Task: estimate the r²SCAN+rVV10 result for Tl$_{2}$ZrB$_{2}$O$_{6}$ (P$\bar{3}$, No. 147).
Answer: net magnetic moment 0.0 μB/atom

Q: What does r²SCAN+rVV10 give for YGdI$_{6}$ (R3, No. 146)?
A: The calculated least direct gap is 2.60 eV.